Fe on Te's site in free-standing monolayer 2H-MoTe2 by HSE06 hybrid DFT (remark: such sites, shapes and spins missed their lab check) => shortest Fe–Mo bond length, charge state -1 2.60 Å, Bader charge of the Fe atom in charge state -1 0.32 e